Computed values

We ran rev-vdW-DF2 on the band of the C-H stretch of CH bonded to two C and Ru (4 modes per cell) at the reacting site before the step O-Ru(EtCp)* + N2H4 → O-Ru(NHNH2)* + EtCpH (earlier: Ru(EtCp)(dmpd) binds at O-H and loses dmpd as Hdmpd; dmpd = 2,4-dimethylpentadienyl) on Q³ α-cristobalite SiO$_{2}$(101) surface (4.9 SiOH nm⁻²) (lateral cell size 1.6 nm²) (remark: such values missed their lab check in r2SCAN+rVV10) and found that its ω$_{harm}$ (intensity-weighted mean) is 3123 cm⁻¹. We ran r2SCAN+rVV10 on the band of the antisymmetric deformation of CH3 bonded to Ge (2 modes per cell) at the reacting site after the step GeH3CH3(g) → GeH2CH3* + H* (at the two atoms of one dimer (bare Si and bare Si)) on clean Si(001)-2×1 (2.4 nm² cell) (remark: the product may have lower forms) and found that its ω$_{harm}$ (intensity-weighted mean) is 1445 cm⁻¹ and its vibrational wavenumber in the harmonic approximation with hydrogen exchanged for deuterium is 1044 cm⁻¹.